Simulation summary

According to DFT-r2SCAN, the (103) surface of Sc5Sb4Se (Immm) has a surface energy of 0.70 J/m2.
At the DFT-r2SCAN level, the (100) surface of La20Ag3AuS32 (I-4) shows a surface energy of 0.84 J/m2.
At the DFT-r2SCAN level, the (110) surface of L21 Fe2TiAl shows a surface energy of 2.11 J/m2.
At the DFT-r2SCAN level, the (110) surface of Cu3Au-type Ni3Sn (spin polarisation off) shows a surface energy of 1.86 J/m2.
At the DFT-r2SCAN level, the (010) surface of Y3ZnN (Pnma) shows a surface energy of 1.28 J/m2.
According to r2SCAN+rVV10, the (10-10) surface of BaCu2GeS4 (P3121) has a surface energy of 0.72 J/m2.
At the r2SCAN+rVV10 level, the (101) surface of Cu15Mg8Ge8MoTe32 (I-4) shows a surface energy of 0.54 J/m2.
According to r2SCAN+D4, the (010) surface of NbSe5 (Cmcm) has a surface energy of 0.12 J/m2.
According to DFT-r2SCAN, the (100) surface of Y5Sn4 (Cmce) has a surface energy of 0.98 J/m2.
At the DFT-r2SCAN level, the (010) surface of Nd2Nb3Si4 (Pnma) shows a surface energy of 1.48 J/m2.
According to r2SCAN+rVV10, the (11-1) surface of AgMnBr4 (P21/c) has a surface energy of 0.27 J/m2.
At the DFT-r2SCAN level, the (001) surface of Ba4B11O20F (Cmc21) (remark: perhaps lowered by a distortion) shows a surface energy of 1.08 J/m2.
At the DFT-r2SCAN level, the (111) surface of La4Au3Ge (Pmm2) shows a surface energy of 0.80 J/m2.
At the DFT-r2SCAN level, the (10-13) surface of CaZn2Sb2 (P-3m1) shows a surface energy of 0.48 J/m2.
According to r2SCAN+rVV10, the (31-1) surface of TiTaMo (C2/m) has a surface energy of 2.97 J/m2.
At the DFT-r2SCAN level, the (102) surface of Cu7AuP8N16 (I-4) (remark: may be polar) shows a surface energy of 1.46 J/m2.
At the DFT-PBEsol level, the (20-23) surface of Mo2Co3Si Laves phase (spin polarisation off) shows a surface energy of 3.21 J/m2.
At the DFT-r2SCAN level, the (101) surface of Cu2Al2TeSe3 (C2) shows a surface energy of 0.47 J/m2.
According to DFT-r2SCAN, the (10-1) surface of Cu2CdGeTe3S (Cm) (remark: may be polar) has a surface energy of 0.41 J/m2.
At the r2SCAN+rVV10 level, the (001) surface of InSb2Te (P4/mmm) shows a surface energy of 0.50 J/m2.
According to r2SCAN+rVV10, the (331) surface of K2AgBiCl6 (Fm-3m) (remark: perhaps lowered by a distortion) has a surface energy of 0.22 J/m2.
At the r2SCAN+rVV10 level, the (11-22) surface of GeTe2 (P-3m1) (remark: perhaps lowered by a distortion) shows a surface energy of 0.34 J/m2.
According to DFT-r2SCAN, the (010) surface of Na4CuTeO6 (C2/c) has a surface energy of 0.81 J/m2.
According to DFT-r2SCAN, the (1-12) surface of Hf3TiO8 (P-1) has a surface energy of 1.20 J/m2.
According to r2SCAN+U, the (10-14) surface of SrBi3Fe3TiO12 (R3) has a surface energy of 0.85 J/m2.
At the r2SCAN+U level, the (001) surface of orthorhombic YFeO3 (Pnma) shows a surface energy of 1.48 J/m2.
According to DFT-r2SCAN, the (010) surface of Ag2In2SiS6 (Cc) has a surface energy of 0.39 J/m2.
According to DFT-r2SCAN, the (213) surface of V5SiC2 (I4/mcm) has a surface energy of 2.96 J/m2.
At the r2SCAN+rVV10 level, the (102) surface of C8O4Se2 (Pnnm) shows a surface energy of 0.19 J/m2.
At the DFT-r2SCAN level, the (130) surface of EuMg2Ag (Cmcm) shows a surface energy of 0.76 J/m2.
According to DFT-r2SCAN, the (102) surface of Ba2AgInO4 (P4/mmm) has a surface energy of 0.87 J/m2.
According to DFT-r2SCAN, the (0001) surface of Tl3ErSe3 (R-3) has a surface energy of 0.07 J/m2.